Calculations on Sc2NS (R-3m) with DFT-PBEsol yield a θD from elastic constants of 699.6 K.
Calculations on IrAl7 intermetallic (Cmmm) with DFT-PBEsol yield a θD from elastic constants of 407.6 K.